Calculated properties

With EAM (force field), we obtain for CuWAl6 (P4/mmm) a C44 of 43.75 GPa, a Hill-averaged Poisson ratio of 0.325, a vL (polycrystal) of 4.973 km/s, a polycrystalline transverse sound velocity of 2.532 km/s and an elastic Debye temperature θD of 333.7 K.